Compound  Space group  Method  Remark  Formation enthalpy [eV per atom]
monoclinic Hf₃N₆Ti₂Zr  #6  DFT-r2SCAN  doubtful: it includes the strain energy of another functional's geometry  -2.0
tetragonal Ga₄Nb₃O₁₆Ta  #121  DFT-PBE  doubtful: it includes the strain energy of another functional's geometry  -2.3